DFT results

Calculations on a beryllium interstitial defect next to a lithium-on-gallium substitution in alpha-GaN (charge +1, spin 1/2, about Cs symmetry, nucleus: Li with 4 N at 1.91 to 1.98 Å, 1 Be at 1.93 Å and 3 Ga at 2.28 to 2.40 Å, part of the defect, 1.93 Å from the atom with the most spin) with HSE06 hybrid DFT yield an isotropic hyperfine constant a(⁷Li) of 18.1 MHz, an anisotropic ⁷Li hyperfine constant b (A∥ = a + 2b) of 4.56 MHz, a ⁷Li quadrupolar coupling constant CQ of -0.09 MHz, a net spin within the atom's Voronoi cell of 0.036 electrons, a PAW-sphere s spin population of the atom of 0.002 electrons and a PAW-sphere p spin population of the atom of 0.005 electrons.
Calculations on a lithium-on-gallium substitution next to a fluorine-on-oxygen substitution in monoclinic Ga2O3 (charge +1, spin 1, on the Ga site with 4 O at a mean 1.84 Å and the O site with 3 Ga at a mean 1.91 Å, about Cs symmetry, nucleus: Li with 3 O at 1.83 to 1.93 Å and 1 F at 1.88 Å, part of the defect, 1.93 Å from the atom with the most spin) with PBEsol on HSE06 geometries yield an isotropic hyperfine constant a(⁷Li) of -1.90 MHz, an anisotropic ⁷Li hyperfine constant b (A∥ = a + 2b) of -0.90 MHz, a ⁷Li quadrupolar coupling constant CQ of 0.13 MHz and a net spin within the atom's Voronoi cell of -0.004 electrons.
Calculations on a lithium interstitial defect next to a copper-on-zinc substitution in wurtzite ZnO in P63mc (charge +1, spin 1/2, about C1 symmetry, nucleus: Li with 3 O at 1.87 to 1.97 Å, 1 Cu at 2.41 Å and 5 Zn at 2.41 to 2.54 Å, part of the defect, 2.41 Å from the atom with the most spin) with r2SCAN on HSE06 geometries yield an isotropic hyperfine constant a(⁷Li) of -0.75 MHz, an anisotropic ⁷Li hyperfine constant b (A∥ = a + 2b) of 1.43 MHz, a ⁷Li quadrupolar coupling constant CQ of -0.17 MHz and a net spin within the atom's Voronoi cell of -0.003 electrons.